Simulation summary

DFT-r2SCAN gives triclinic Li2Mo3Se4 (P1) a heat of formation of -0.90 eV/atom.